[PBEsol] CaLaCuTe3 [P2_1/m, monoclinic], (110) surface, 7.7 Å film: electron affinity = 3.23 eV